Calculated properties

Compound	Symmetry	Method	Result
trigonal TaZr₂	P3̄m1, #164	DFT-r2SCAN	mass per unit volume 9.55 g/cm³; energy relative to the most stable decomposition products 188 meV atom⁻¹; cohesive energy per atom 6.26 eV/atom; density of states at the Fermi energy 1.67 per eV per atom
cubic CuFeTiSb	F4̄3m, #216	DFT-r2SCAN	ΔH_f -0.03 eV/atom